DFT results

At the r2SCAN+rVV10 level, the reaction Mo(MeCp)(CO)2(NO) → O* + C8H7MoNO2* (Mo(MeCp)(CO)2(NO) = dicarbonyl(methylcyclopentadienyl)(nitrosyl)molybdenum) at a full inhibitor layer of butanethiol (bound by BuSH → C4H9S* + ½ H2; 5.6 per nm²), less one molecule per cell, on pristine (100) surface of TiN (slab cell with a surface area of 1.78 nm²) (remark: not checked against measurements; an unconfirmed saddle; the reference layer relaxed to a lower form) shows a transition-state energy (relative to the separated reactants) of 1.29 eV, an activation barrier (from the adsorbed state) of 1.88 eV and a shift of the transition-state energy by the inhibitor (inhibited less uninhibited surface, each at its best site) of 3.80 eV.
According to scalar-relativistic r2SCAN, a neutral Ga atom interacting with a neutral Cd atom in vacuum (unrestricted formalism, lowest electronic state obtained) has a net number of unpaired spins (2.2 Å apart) of 1, a net number of unpaired spins (2.4 Å apart) of 1 and a net number of unpaired spins (2.6 Å apart) of 1.
At the HSE06 on r2SCAN geometries level, a Ga atom (bonded to 5 O at 1.80 to 2.14 Å) in amorphous oxide with a metal composition of In:Ga:Zn = 2:1:1 (sample 2, generated by quenching, no defect introduced) (remark: such values missed their lab check; a learned potential made the glass) shows a quadrupole coupling C_Q of ⁷¹Ga of 17.1 MHz.
According to PBEsol ΔSCF on r2SCAN+rVV10 geometries, an F atom (bonded to 2 Mo of the surface; one of 2 alike) of reacted SF6 (split into F3S (on O) and 3 × F (on Mo)) on Mo(110), with half a layer of O in threefold hollows (2×1) (coverage 0.89 per nm²) (remark: its lab check passed, but had no case like this; other products may be lower) has a core-level F 1s binding energy (from the Fermi level, calibrated to one measured line) of 684.10 eV.
At the r2SCAN+rVV10 level, the band of the antisymmetric deformation of CH3 bonded to N (4 modes per cell) at the reacting site after the step N-H* + SiMe3(NMe2) → N-SiMe2(NMe2)* + CH4 on β-Si3N4(0001) with 6.0 NH2/nm² and 6.0 NH/nm² (A_cell = 1.5 nm²) (remark: such values missed their lab check in r2SCAN+rVV10; the product may have lower forms) shows a harmonic wavenumber (intensity-weighted mean) of 1486 cm-1 and a harmonic wavenumber with D in place of H of 1069 cm-1.
According to LDA, monoclinic (P21/c) ZrO2 with Y on 12.5% of the cation sites and compensating vacancies on 3.12% of the O sites (clamped to the polar phase's (111) plane at +2% biaxial strain, in its own lowest orientation, one quasi-random Zr28Y4O62 cell) (remark: not checked against measurements) has a shortest edge of the pseudocubic cell of 4.989 Å, a middle edge of the pseudocubic cell of 5.103 Å and a longest edge of the pseudocubic cell of 5.313 Å.
At the r2SCAN ΔSCF on r2SCAN+rVV10 geometries level, an O atom (in C6H15O3Si; bonded to C and Si) of reacted Si(OEt)4 (split into C6H15O3Si (on Al and Ru) and C2H5O (on Al and Ru)) on bare, unpassivated (110) RuAl (at a coverage of 1.00/nm²) (remark: its lab check passed, but had no case like this; other products may be lower; the hole is probably overscreened in this small cell) shows a core-level O 1s binding energy (from the Fermi level, calibrated to one measured line) of 532.11 eV.
At the r2SCAN+rVV10 level, an unsupported 8-cation-layer ZrO2 (100) slab cleaved from the tetragonal P42/nmc phase (indexed with a = 3.6 Å, b = 3.6 Å, c = 5.2 Å, coverage of 3 H2O per 37 Å² on each surface) (remark: not checked against measurements) shows a change from the bulk in the spacing between cation layers 1 and 2 (counted from the surface, mean of both faces) of -15.6 %, a change from the bulk in the spacing between cation layers 2 and 3 (counted from the surface, mean of both faces) of 11.3 %, a change from the bulk in the spacing between cation layers 3 and 4 (counted from the surface, mean of both faces) of -6.3 % and a change from the bulk in the spacing between cation layers 4 and 5 (counted from the surface, mean of both faces) of 5.6 %.